DFT results

Task: estimate the r2SCAN result for Ga7S10 (R32) (calculated at 300 K).
Answer: κ_lat 5.0 W/mK, lattice thermal conductivity without isotope scattering 5.1 W/mK, lattice thermal conductivity including grain-boundary scattering (100 nm grains) 2.1 W/mK, lattice thermal diffusivity 3.1 mm²/s, volumetric specific heat at constant volume 1.63 MJ/(m³ K) and heat-capacity-weighted phonon–phonon linewidth in per cent of frequency 0.90

Task: estimate the r2SCAN result for cesium cadmium phosphate (P2_1).
Answer: effective e_33 along the optimum direction 0.27 C/m², maximum d_33 over all directions 6.9 pC/N, highest piezoelectric d constant for shear deformation 14.7 pC/N, maximum longitudinal piezoelectric voltage coefficient 91.4 mV m/N, square of the maximum thickness-mode electromechanical coupling factor 1.4 % and maximum squared thickness-shear coupling factor 3.2 %

Task: estimate the HSE06 + spin-orbit coupling result for hole transport in stannous sulfate (P-1).
Answer: thermoelectric power (TEP) at 600 K with doping of 1e+18 per cubic centimetre 594 μV/K, thermoelectric power (TEP) at 600 K with doping of 1e+19 per cubic centimetre 397 μV/K, thermoelectric power (TEP) at 600 K with doping of 1e+20 per cubic centimetre 207 μV/K and thermoelectric power (TEP) at 600 K with doping of 1e+21 per cubic centimetre 65 μV/K

Q: What does r2SCAN give for CaIrF6 (R-3)?
A: The formation energy per atom is -2.64 eV per atom.

Q: What does r2SCAN give for Cr3S4-type FeTi2S4 (C2/m)?
A: The total magnetic moment per atom is 0.31 μB per atom.

Task: estimate the r2SCAN result for Ca5Si2N6 (C2/c).
Answer: N a-axis RMS displacement at 298 K 0.088 Å, r.m.s. amplitude of vibration of nitrogen parallel to the b axis at 298 K 0.086 Å and √⟨u_c²⟩ of N at 298 K 0.077 Å

Task: estimate the r2SCAN result for AgAuAl2O4 (P-6m2).
Answer: energy above hull (E_hull) 11 meV atom⁻¹, crystal binding energy relative to isolated atoms 5.24 eV per atom, calculated density 7.93 g/cc and E_form (SOC) -2.131 eV per atom

Q: What does r2SCAN+rVV10 give for BiIn2GaS6 (P2_1/m) (calculated at 300 K)?
A: The κ_lat is 2.1 W/mK, the lattice thermal conductivity without isotope scattering is 2.1 W/mK, the lattice thermal conductivity including grain-boundary scattering (100 nm grains) is 1.5 W/mK, the lattice thermal diffusivity is 1.3 mm²/s, the volumetric specific heat at constant volume is 1.63 MJ/(m³ K) and the heat-capacity-weighted phonon–phonon linewidth in per cent of frequency is 2.6.

Task: estimate the r2SCAN+U result for Mn3Cr3O8 (C2/m) (calculated at 600 K).
Answer: cubic force at classical thermal amplitudes (% of harmonic) 23, percent 4-phonon contribution to τ⁻¹ of heat-carrying phonons 7 and wave-like tunneling share of κ_L in percent 5

Q: What does r2SCAN give for La2SnO2 (I4/mmm)?
A: The formation energy per atom is -2.74 eV per atom.

Task: estimate the r2SCAN result for NaLi3(NH2)4 (I-4).
Answer: vibrational free energy F_vib at T = 50 K 181 meV atom⁻¹, vibrational free energy F_vib at T = 100 K 180 meV atom⁻¹, vibrational free energy F_vib at T = 200 K 174 meV atom⁻¹, vibrational free energy F_vib at T = 298 K 162 meV atom⁻¹, vibrational free energy F_vib at T = 600 K 99 meV atom⁻¹ and vibrational free energy F_vib at T = 1000 K -28 meV atom⁻¹

Task: estimate the r2SCAN+rVV10 result for CsGdTe4 (P4/nbm) (remark: without LO-TO splitting).
Answer: highest phonon wavenumber at q = 0 (without LO–TO splitting) 179 1/cm

Q: What does r2SCAN + spin-orbit coupling give for electrons in the conduction band of zinc selenite (Pnma)?
A: The maximum power factor divided by relaxation time at 300 K is 15 ×10¹⁰ W/(m K² s), the maximum power factor divided by relaxation time at 600 K is 41 ×10¹⁰ W/(m K² s) and the maximum power factor divided by relaxation time at 900 K is 61 ×10¹⁰ W/(m K² s).

Q: What does r2SCAN give for BiAl2SbO8 (Cmmm) (calculated at 300 K)?
A: The 50% thermal conductivity accumulation frequency is 88 1/cm and the 90% thermal conductivity accumulation frequency is 260 1/cm.

Task: estimate the r2SCAN result for Cu2BeSiS4 (I-42m).
Answer: refractive index n_⊥ for polarisation normal to c 2.513 and n_c 2.668

Q: What does r2SCAN give for CuAuAl2O4 (P-6m2)?
A: The maximum squared thickness-shear coupling factor is 0.0 %, the maximum effective transverse piezoelectric coefficient e_31,f is 0.07 C/m² and the maximum piezoelectric energy-harvesting figure of merit (FOM) is 0.05 GPa.